Simulation summary

formula  space group  functional  remark  phonon ω_min (imaginary modes negative) [1/cm]
La3SnO3  C2/m  r²SCAN  has imaginary modes  -26